hydroxylated rutile SnO2(110) with terminal OH at 4.7 nm⁻² and bridging OH at 4.7 nm⁻², reaction O-InCl2* + H2O → O-InCl(OH)* + HCl (co-reactant's ligand exchange; following O-H* + InCl3 → O-InCl2* + HCl; the grafted In is bonded to one O and one OH of the surface), 1.29 nm² cell
functional: transition-state theory on ωB97M-V//r2SCAN+rVV10
remark: r2SCAN+rVV10 missed its lab check on barriers; sensitive to the slab's thickness; the products lie above the transition state
log₁₀ of the first-order rate constant for reaction from the adsorbed state, in s⁻¹, at 400 °C: 4.6

α-cristobalite SiO2(101) with 4.9 single silanols per nm², reaction Sn-O-H* + Ti(OMe)4 → Sn-O-Ti(OMe)3* + MeOH (next cycle's ligand exchange; following O-H* + SnCl4 → O-SnCl3* + HCl and then O-SnCl3* + H2O → O-SnCl2(OH)* + HCl and then O-SnCl2(OH)* + H2O → O-SnCl(OH)2* + HCl and then O-SnCl(OH)2* + H2O → O-Sn(OH)3* + HCl; the grafted Sn is bonded to one O and one OH of the surface), 1.63 nm² cell
functional: transition-state theory on rev-vdW-DF2//r2SCAN+rVV10
remark: r2SCAN+rVV10 missed its lab check on barriers; a lower path may exist; other bonds change too; the products lie above the transition state; the starting surface has a lower form
log10 of the first-order rate constant in s⁻¹ for barrier crossing from the adsorbed state at 100 °C: 3.5
log10 of the first-order rate constant in s⁻¹ for barrier crossing from the adsorbed state at 200 °C: 5.4
log10 of the first-order rate constant in s⁻¹ for barrier crossing from the adsorbed state at 300 °C: 6.6
log10 of the first-order rate constant in s⁻¹ for barrier crossing from the adsorbed state at 400 °C: 7.5

hydroxylated monoclinic HfO2(001) surface bearing 7.6 bridging OH per nm², reaction O-AlMe(OiPr)* + H2O → O-Al(OH)(OiPr)* + CH4 (co-reactant's ligand exchange; following O-H* + AlMe2(OiPr) → O-AlMe(OiPr)* + CH4; the grafted Al is bonded to two O and one OH of the surface), 1.06 nm² cell
functional: transition-state theory on rev-vdW-DF2//r2SCAN+rVV10
remark: r2SCAN+rVV10 missed its lab check on barriers; the barrier may be largely the molecule's release from another site
log10 of the first-order rate constant in s⁻¹ for barrier crossing from the adsorbed state at 400 °C: 6.0

hydroxylated β-Ga2O3(010) surface (5.8 terminal OH nm⁻², 5.8 bridging OH nm⁻²), reaction O-GaMe2* + O → O-GaOMe* + Me (ligand's substitution by a radical; following O-H* + GaMe3 → O-GaMe2* + CH4; the grafted Ga is bonded to one O and one OH of the surface), 1.37 nm² cell
functional: transition-state theory on RPBE//r2SCAN+rVV10
remark: not checked against measurements; a lower path may exist
log₁₀ of the first-order rate constant for reaction from the adsorbed state, in s⁻¹, at 300 °C: 9.8
log₁₀ of the first-order rate constant for reaction from the adsorbed state, in s⁻¹, at 400 °C: 10.3

β-Si3N4(0001) surface with 6.0 NH2 groups and 6.0 NH groups per nm², etch step (*N)2(*NH)Sn(NH2) + HF(g) + H2O(g) → (*N)2(*NH)SnF + H2O(g) + NH3(g) (HF replacing NH2, with H2O as the proton's relay; Sn in place of the reacting Si atom), 1.50 nm² cell
functional: transition-state theory on rev-vdW-DF2//r2SCAN+rVV10
remark: r2SCAN+rVV10 missed its lab check on barriers; a proton is already shared or passed in the adsorbed state; the products lie above the transition state
base-10 logarithm of the first-order rate constant in s⁻¹ for reaction of the adsorbed reactant at 25 °C: 7.0
base-10 logarithm of the first-order rate constant in s⁻¹ for reaction of the adsorbed reactant at 250 °C: 9.3
base-10 logarithm of the first-order rate constant in s⁻¹ for reaction of the adsorbed reactant at 600 °C: 10.6

pristine Ag(111) surface, reaction MoCl5 → MoCl4* + Cl* (dissociative adsorption), 1.15 nm² cell
functional: transition-state theory on r2SCAN+rVV10
remark: this method missed its lab check on barriers
log₁₀ of the first-order rate constant for reaction from the adsorbed state, in s⁻¹, at 100 °C: 7.2
log₁₀ of the first-order rate constant for reaction from the adsorbed state, in s⁻¹, at 200 °C: 8.4
log₁₀ of the first-order rate constant for reaction from the adsorbed state, in s⁻¹, at 300 °C: 9.1
log₁₀ of the first-order rate constant for reaction from the adsorbed state, in s⁻¹, at 400 °C: 9.7

ScF3(100) surface at its five-coordinated site, ligand transfer F* + BBr3 → Br* + BFBr2, which hands Br to a top Sc atom (originally bonded to 5 F), 1.62 nm² cell
functional: transition-state theory on ωB97M-V//r2SCAN+rVV10
remark: r2SCAN+rVV10 missed its lab check on barriers; a higher saddle may lie on the way; a lower path may exist; the products lie above the transition state; the saddle covers only a later part of the step
log10 of the first-order rate constant in s⁻¹ for reaction of the adsorbed reactant at 150 °C: 9.3
log10 of the first-order rate constant in s⁻¹ for reaction of the adsorbed reactant at 250 °C: 10.0
log10 of the first-order rate constant in s⁻¹ for reaction of the adsorbed reactant at 350 °C: 10.4

hydroxylated α-Al2O3(0001) with surface densities of 5.1 nm⁻² terminal OH and 5.1 nm⁻² bridging OH, etch step *Al + *OH + HI(g) → *Al-I + H2O(g) (HI turning OH into H2O), 1.37 nm² cell
functional: transition-state theory on r2SCAN+rVV10
remark: not checked against measurements; a higher saddle may lie on the way; the products lie above the transition state; the saddle covers only a later part of the step; the saddle may be that of another motion
log10 of the first-order rate constant (s⁻¹) for crossing the barrier from the path's starting structure at 25 °C: 11.6
log10 of the first-order rate constant (s⁻¹) for crossing the barrier from the path's starting structure at 250 °C: 11.8
log10 of the first-order rate constant (s⁻¹) for crossing the barrier from the path's starting structure at 600 °C: 12.0